Relaxed structures from a DFT study of interstitial C near the interface of amorphous HfO2 on amorphous InGaZn4O7

They can include metastable forms and reference structures, such as a clean host or a free molecule. Learned potentials proposed many of the starting structures, and made any amorphous part.

A periodic cell (CGa22Hf80In22O314Zn88, charge +3, net moment 1 μB), relaxed in HSE06:
527
Lattice="11 11 0 -11 11 0 0 0 26.5684" pbc="T T T"
O -6.594 8.642 0.003
O 4.376 8.585 0.152
O -0.04 7.09 0.548
O 2.986 17.478 0.586
O -0.064 18.072 0.553
O 2.893 6.466 0.693
O -4.185 8.951 0.842
In 1.331 2.477 0.927
O -1.268 9.479 0.868
In 1.436 13.561 0.853
O 6.727 8.949 0.953
Zn 0.145 10.808 1.045
O -1.337 20.336 1.032
Zn -3.624 7.08 1.081
O -9.092 10.06 1.146
Zn -3.727 18.102 1.159
O -4.805 5.532 1.306
Zn -8.084 8.408 1.3
O -4.857 16.531 1.322
O 1.87 9.98 1.383
O -5.811 10.969 1.444
Zn -5.066 12.791 1.389
Zn 5.884 12.78 1.438
O 1.2 4.449 1.47
Zn 2.825 8.358 1.485
O 5.124 10.981 1.508
O 1.311 15.529 1.46
In -2.99 10.498 1.555
In 7.967 10.472 1.593
Zn 4.421 16.986 1.905
Zn 0.149 21.377 1.873
Zn 4.404 6.019 2
O -0.149 12.604 2.006
O -0.156 1.438 2.11
Zn -7.631 11.12 2.096
Zn 3.277 11.096 2.148
Zn -0.823 7.9 2.189
Zn -0.903 18.701 2.218
O -3.182 12.425 2.27
O 7.793 12.388 2.318
Zn -5.416 9.175 2.429
Zn 5.441 9.183 2.518
O -8.421 12.849 2.485
O 2.598 12.898 2.47
O 5.349 14.256 2.539
O -5.629 14.196 2.566
O -2.112 4.064 2.712
Zn -4.095 4.349 2.714
O -6.743 7.847 2.726
O -2.133 15.127 2.704
Zn -4.123 15.344 2.723
Ga -1.726 2.302 2.836
O -2.566 7.217 2.767
Ga -1.713 13.366 2.769
O 4.189 7.796 2.887
O -2.659 18.226 2.88
Zn 1.464 5.175 3.206
Zn 1.469 16.218 3.221
O -3.938 9.949 3.536
O 3.442 5.406 3.619
O 6.981 9.947 3.59
O 3.461 16.49 3.599
O 0.106 6.504 3.658
Zn 0.969 12.879 3.73
In -7.276 14.2 3.735
In 3.719 14.245 3.735
O 0.082 17.554 3.654
O -0.351 20.4 3.676
Zn 0.976 1.854 3.802
O -0.745 9.168 3.911
O -7.012 10.565 3.932
O 3.952 10.581 3.99
In -1.965 5.684 4.127
In -2.016 16.663 4.19
O 1.718 3.545 4.434
Zn -2.787 8.658 4.412
Zn -5.218 11.217 4.38
Zn 5.732 11.255 4.407
O 1.716 14.581 4.421
Ga 3.751 18.167 4.441
Zn 7.869 8.556 4.483
O -1.041 12.883 4.495
O -1.047 1.868 4.56
O -3.924 4.874 4.62
Ga 3.589 7.028 4.642
O 2.169 8.353 4.585
O -3.966 15.855 4.639
O 2.275 19.357 4.601
Zn -0.859 10.941 4.728
Ga 0.468 19.026 4.712
Ga 0.384 7.947 4.781
Zn 10.125 10.927 4.785
O -6.016 13.061 5.041
O 4.996 13.103 5.032
O -9.671 11.334 5.138
O 1.267 11.316 5.091
Ga 2.719 10.03 5.171
Ga -8.214 10.07 5.178
Zn -4.662 14.338 5.527
Zn 6.359 14.376 5.527
O -5.9 7.437 5.626
O -2.716 7.184 5.659
O 5.067 7.412 5.672
O -2.787 18.169 5.699
Zn 1.046 4.699 5.92
O -0.956 4.964 5.863
O -0.997 15.952 5.883
Zn 1.002 15.664 5.95
Zn -1.436 3.075 6.145
Zn -4.475 6.15 6.092
O -2.091 10.422 6.117
O 8.861 10.374 6.095
Zn -1.448 14.041 6.121
Zn -4.531 17.105 6.143
O 2.404 6.1 6.256
O -4.966 10.864 6.352
O 5.991 10.864 6.38
O 2.243 17.031 6.449
O 0.004 18.987 6.472
O 0.081 7.924 6.583
Ga 1.198 1.37 6.69
Ga 1.18 12.335 6.662
O -3.239 13.42 6.746
O 7.761 13.42 6.741
Zn -5.619 8.998 6.76
Zn 5.333 8.99 6.779
Zn -6.329 12.285 6.786
Zn 4.663 12.333 6.777
O 0.473 3.017 6.939
O 3.287 9.503 6.88
O -7.603 9.617 6.871
Ga -3.307 11.51 6.949
Ga 7.675 11.506 6.937
O 0.44 13.971 6.932
O -5.659 15.505 6.918
O 5.347 15.537 6.904
In -1.542 6.57 7.329
In -1.554 17.588 7.333
Zn -0.817 9.562 7.372
O 2.849 12.125 7.404
Zn -0.814 20.582 7.372
Zn 3.687 5.288 7.525
O -8.146 12.176 7.457
Zn 3.675 16.277 7.514
Zn 1.99 7.665 7.565
Zn 1.875 18.541 7.645
O 0.073 0.329 7.708
O 0.123 11.278 7.729
O -3.373 5.532 7.987
O -3.379 16.528 8.002
O -4.657 8.341 8.359
O 6.338 8.345 8.366
In -4.424 14.661 8.449
In 6.565 14.677 8.445
Ga -8.317 10.45 8.469
Ga 2.662 10.461 8.479
O -5.748 13.019 8.51
O 5.239 13.033 8.509
Zn 0.641 3.898 8.743
O -0.329 5.576 8.741
O -1.612 8.388 8.75
O 7.7 11.255 8.742
Zn 0.645 14.899 8.731
O -0.307 16.602 8.725
O -1.596 19.386 8.742
O -3.303 11.258 8.755
O 1.439 20.084 8.77
O 2.608 4.155 8.919
O 3.489 6.895 8.863
O 1.469 9.086 8.853
O 2.607 15.132 8.942
O 3.49 17.893 8.901
Zn 3.322 13.349 9.235
Zn -7.681 13.353 9.216
Ga 0.246 0.921 9.453
Zn -6.363 8.351 9.468
Zn 4.631 8.356 9.483
Ga 0.252 11.925 9.456
In -4.253 6.463 9.617
O -6.806 10.243 9.614
O 4.195 10.254 9.598
Zn -5.259 11.534 9.628
Zn 5.747 11.533 9.609
In -4.265 17.46 9.628
O -0.289 2.592 9.838
In -3.294 9.347 9.803
In 7.711 9.343 9.797
O -8.962 11.733 9.841
O 2.053 11.777 9.838
O -0.306 13.595 9.817
O -5.652 15.901 10.044
O 5.365 15.9 10.044
In -0.069 8.94 10.287
In -0.049 19.948 10.292
O -0.879 10.872 10.389
O 10.115 10.865 10.381
Zn -2.744 12.359 10.435
Zn 8.26 12.357 10.428
O -3.636 14.128 10.417
O 7.374 14.126 10.407
In 3.303 5.514 10.468
Ga -0.725 5.928 10.474
In 3.317 16.501 10.475
Ga -0.72 16.935 10.463
O -2.572 6.121 10.888
O -4.93 7.992 10.86
O 6.064 7.993 10.866
O -2.567 17.123 10.878
O -6.938 13.086 11.046
O 0.516 7.134 11.075
O -4.092 10.983 11.098
O 6.916 10.982 11.085
O 4.085 13.086 11.058
O 0.535 18.135 11.054
Zn -5.438 14.346 11.37
Zn 5.581 14.345 11.375
O -2.07 8.869 11.488
In -7.674 10.98 11.538
In 3.332 10.99 11.537
O -2.063 19.863 11.482
Zn -2.571 4.271 11.639
Zn -2.57 15.275 11.638
O -0.574 4.562 11.725
O -0.573 15.569 11.712
Zn -0.224 2.632 11.793
Zn -0.227 13.638 11.775
O -9.407 9.801 11.932
O 1.598 9.826 11.944
O 2.304 4.603 12.095
O 3.702 6.927 12.063
O 2.304 15.607 12.096
O 3.717 17.902 12.102
Zn 2.048 7.973 12.162
Zn -1.582 10.624 12.236
Zn 9.415 10.618 12.234
Zn 2.061 18.953 12.169
O -1.915 12.61 12.289
O 9.087 12.603 12.288
Zn -8.247 13.672 12.423
Zn 2.759 13.68 12.414
Zn -2.705 7.393 12.549
Zn -2.709 18.39 12.542
Ga -5.828 7.956 12.557
Ga 5.159 7.957 12.57
O -6.299 9.735 12.594
O 4.71 9.747 12.586
Zn -4.64 10.787 12.942
Zn 6.37 10.788 12.931
O 1.022 1.839 13.014
O 1.026 12.853 12.984
Zn 0.562 5.458 13.079
Zn 0.57 16.449 13.074
O -5.857 15.011 13.174
O 5.153 15.017 13.176
O -4.469 7.047 13.436
O 6.53 7.033 13.423
O -7.273 11.947 13.463
O 3.723 11.952 13.466
O -2.812 4.111 13.57
Zn 3.489 5.114 13.626
O -2.818 15.11 13.567
Zn 3.498 16.132 13.624
Zn -9.96 10.878 13.703
Zn 1.038 10.881 13.692
O 1.383 7.138 13.774
O -4.459 12.619 13.784
O 6.545 12.618 13.775
Ga -2.735 13.278 13.849
Ga 8.269 13.279 13.846
O 1.381 18.135 13.78
O -1.459 6.677 13.891
O -0.809 9.991 13.881
O -1.464 17.675 13.887
O -0.8 20.993 13.882
Zn -4.505 5.098 13.978
Zn -4.515 16.088 13.98
Zn -0.262 8.142 14.318
O -3.858 9.605 14.303
O 7.157 9.597 14.285
Zn -0.265 19.135 14.316
O 2.963 3.208 14.433
O 2.968 14.217 14.423
Zn -6.934 10.273 14.621
Zn 4.069 10.273 14.605
O -0.066 15.28 14.643
O -0.059 4.289 14.664
O 4.505 8.215 14.727
Hf -6.186 13.237 14.686
Hf 4.815 13.24 14.674
O -6.503 8.235 14.77
O 2.176 9.747 14.902
O -8.835 9.76 14.918
Hf 1.142 2.711 15.011
Hf 1.144 13.707 14.986
O -1.721 12.534 15.185
O 9.292 12.541 15.179
Hf -1.724 16.266 15.338
Hf -1.717 5.281 15.353
O 3.105 5.775 15.434
Hf 2.563 7.73 15.41
Hf -2.277 10.349 15.372
Hf 8.729 10.342 15.367
O 3.102 16.78 15.441
Hf 2.559 18.734 15.422
Hf -4.509 7.86 15.533
Hf 6.496 7.851 15.513
O -3.736 5.911 15.62
O 0.958 11.881 15.612
O -3.738 16.906 15.617
O -10.04 11.898 15.671
O -6.233 11.702 16.038
O 4.774 11.698 16.021
O -5.872 14.786 16.036
O 5.121 14.781 16.039
O -2.544 8.364 16.114
O -2.543 19.361 16.108
O 0.631 7.965 16.152
O 0.621 18.977 16.155
O -2.792 3.791 16.255
O -2.805 14.781 16.252
O -0.768 10.02 16.617
O -3.475 11.47 16.572
O 7.537 11.473 16.556
O -0.781 21.024 16.637
O 1.851 3.321 16.847
O 1.832 14.322 16.821
Hf -9.717 10.284 16.884
Hf 1.293 10.283 16.855
O -5.623 6.563 17.027
O 5.373 6.557 17.023
O -5.135 9.099 17.046
O 5.862 9.097 17.005
Hf 3.405 4.643 17.097
Hf 3.397 15.626 17.092
O -1.193 17.033 17.132
O -1.186 6.043 17.154
O -8.135 8.754 17.214
O 2.888 8.758 17.194
Hf -2.272 13.076 17.218
Hf 8.746 13.08 17.203
Hf -4.41 4.724 17.364
Hf -0.932 8.064 17.438
Hf -4.404 15.72 17.37
Hf -0.94 19.047 17.433
Hf -5.166 11.065 17.682
Hf 5.845 11.055 17.651
O -0.741 3.511 18.075
O 1.941 11.688 18.082
O -0.747 14.507 18.064
Hf -6.546 7.926 18.187
Hf 4.458 7.924 18.178
O -9.077 11.661 18.166
O -0.856 1.046 18.316
O 2.979 6.209 18.319
O -0.861 12.036 18.303
O 7.243 13.838 18.314
O -3.75 13.863 18.342
O 2.972 17.192 18.316
Hf 0.918 2.304 18.532
Hf 0.91 13.29 18.509
O -6.119 15.242 18.493
O 4.886 15.251 18.497
O 0.307 9.397 18.638
O 0.287 20.39 18.653
O -3.329 5.825 18.764
O -3.318 16.835 18.77
O -2.256 8.666 18.919
O -2.257 19.654 18.928
O -6.332 9.888 18.979
O 4.728 9.868 18.969
O 7.489 11.245 19.014
O -3.524 11.264 19.031
Hf -1.454 5.091 19.181
O -5.909 12.484 19.238
O 5.098 12.474 19.217
O 2.326 14.757 19.233
Hf -1.439 16.081 19.178
O 2.309 3.775 19.275
O 0.325 17.834 19.345
O 0.343 6.865 19.39
Hf 9.366 10.599 19.547
Hf -1.643 10.603 19.565
O -5.386 7.419 19.831
O 5.636 7.415 19.831
Hf 1.881 5.674 20.079
Hf -6.81 14.215 20.081
Hf 4.187 14.206 20.072
Hf 1.871 16.645 20.058
Hf -3.347 7.642 20.246
Hf 1.064 8.751 20.347
Hf -3.803 12.972 20.308
Hf 7.194 12.954 20.264
Hf -3.335 18.621 20.251
Hf 1.04 19.693 20.343
O -2.391 3.625 20.374
O -2.355 14.628 20.397
O 0.627 12.97 20.52
O 0.602 2.006 20.556
O 2.783 7.59 20.607
O 2.398 10.298 20.576
Hf -6.655 10.954 20.591
Hf 4.353 10.953 20.554
O 2.761 18.531 20.603
O -0.08 4.657 20.749
O -0.049 15.65 20.726
O -8.597 10.178 20.822
O -2.024 12.111 20.848
O -1.987 6.402 20.897
O 8.965 12.101 20.851
O -1.993 17.375 20.912
O -0.112 21.341 21.048
O 3.642 5.064 21.128
O -0.122 10.316 21.054
O -5.105 14.399 21.125
O 5.91 14.388 21.115
O -7.72 12.632 21.16
O 3.342 12.648 21.195
O 3.572 15.955 21.199
O -2.647 9.505 21.3
O 8.391 9.485 21.325
O -4.851 11.507 21.44
O 6.166 11.491 21.417
Hf -1.047 2.729 21.575
Hf 4.692 7.391 21.638
Hf -0.987 13.712 21.564
Hf -6.31 7.377 21.665
Hf -9.464 11.701 21.834
Hf 1.586 11.699 21.839
O -6.228 9.417 21.886
O 4.725 9.421 21.905
O -0.019 18.937 22.014
O -4.258 7.921 22.125
O -0.049 7.975 22.077
O 6.746 7.919 22.16
O 1.446 5.946 22.301
O 1.419 16.91 22.324
Hf -0.716 5.894 22.385
Hf -0.758 16.859 22.418
O 5.633 5.849 22.689
O -5.299 5.87 22.676
Hf -4.335 9.991 22.652
Hf 6.629 9.998 22.665
O -3.13 13.515 22.681
O 7.898 13.542 22.731
Hf 9.872 9.892 22.818
Hf -1.098 9.867 22.852
O -0.161 12.124 22.948
Hf 6.55 15.063 22.929
O -0.143 1.285 22.98
O 1.65 9.718 23.023
O 1.726 14.21 22.954
Hf -4.383 15.081 22.952
O 2.03 3.38 23.063
Hf 3.256 4.886 23.129
Hf 2.947 15.622 23.118
O -0.624 3.923 23.229
O -0.714 14.937 23.194
O -2.702 5.483 23.359
O 3.544 7.175 23.364
O -7.439 7.454 23.375
O -2.737 16.548 23.396
O 1.112 20.723 23.351
Hf 1.527 7.714 23.453
O 8.259 10.928 23.503
Hf 1.508 18.668 23.486
O -2.701 10.88 23.561
O 4.662 14.464 23.642
O -6.274 14.506 23.674
O -2.155 8.274 23.809
O -8.658 11.919 23.795
O 2.344 11.986 23.811
O -2.061 19.355 23.869
Hf -3.86 7.07 24.075
Hf -3.89 18.093 24.127
O 5.752 11.605 24.205
Hf 0.753 2.646 24.334
O -5.264 11.616 24.254
O -0.01 6.685 24.493
O -4.874 8.885 24.455
O 6.11 8.91 24.486
Hf 0.549 13.422 24.492
O -0.05 17.777 24.506
Hf -3.228 12.507 24.636
Hf 7.578 12.454 24.645
O -0.184 9.634 24.744
Hf -6.916 12.897 24.821
O 2.466 16.719 24.782
Zn -1.837 4.365 24.863
O 2.512 5.565 24.935
Hf 4.043 12.889 24.866
Zn -1.815 15.116 24.909
Hf 1.852 10.414 25.027
O -3.754 14.617 24.964
O 7.375 14.553 25.019
O -1.436 13.086 25.109
Hf -9.117 10.42 25.209
O -0.619 21.236 25.173
O -5.37 6.1 25.253
O 5.616 6.162 25.272
O 2.181 8.383 25.262
O 2.03 19.403 25.345
Hf -7.046 7.144 25.406
O 9.528 12.421 25.366
Hf 3.867 7.125 25.53
Hf -1.137 8.08 25.65
O 2.437 13.924 25.613
O 2.366 2.733 25.723
O -0.079 4.009 25.735
O -7.302 11.034 25.736
O 3.694 11.015 25.73
O 0.038 15.097 25.724
C 10.293 11.458 25.812
Hf -1.193 19.136 25.75
O 0.59 0.942 25.941
O -2.755 6.886 25.879
Hf -5.375 10.195 25.997
O 0.835 11.895 26.048
O -2.795 18.043 25.963
Hf 5.543 10.137 26.086
Zn -5.064 15.402 26.248
O 7.245 11.313 26.323
O -3.668 11.381 26.295
O -5.853 13.6 26.331
O 5.246 13.562 26.3
Zn 6.013 15.384 26.261
Hf 1.069 5.604 26.401
Hf 1.12 16.659 26.369
